Computed values

We ran DFT (PBEsol) on YAuCu in I4mm and found that its elastic constant C13 is 92.29 GPa, its elastic constant C33 is 175.1 GPa, its elastic constant C44 is 22.81 GPa, its Drude plasma energy (mean over directions) is 4.788 eV, its Drude plasma energy (in the basal plane) is 4.936 eV and its Drude plasma energy (along c) is 4.476 eV.

We ran r2SCAN meta-GGA on Ru2GaAl in P4/mmm and found that its elastic constant C13 is 168.3 GPa, its elastic constant C33 is 340.5 GPa, its elastic constant C44 is 132.8 GPa, its Poisson's ratio (Hill average) is 0.287, its longitudinal speed of sound in a polycrystal is 6.362 km/s and its transverse speed of sound in a polycrystal is 3.477 km/s.

We ran HSE12s on Ni2AuGa in P4/mmm and found that its elastic constant C13 is 147.5 GPa, its elastic constant C33 is 236.8 GPa, its elastic constant C44 is 106.9 GPa, its Poisson's ratio (Hill average) is 0.313, its longitudinal speed of sound in a polycrystal is 4.717 km/s and its transverse speed of sound in a polycrystal is 2.459 km/s.

When In4GaAl3As8 in P-4m2 is calculated with DFT (PBEsol), the elastic constant C13 is 48.75 GPa, the elastic constant C33 is 90.56 GPa, the elastic constant C44 is 42.22 GPa, the Poisson's ratio (Hill average) is 0.281, the Vickers hardness (empirical estimate) is 4.908 GPa and the longitudinal speed of sound in a polycrystal is 4.637 km/s.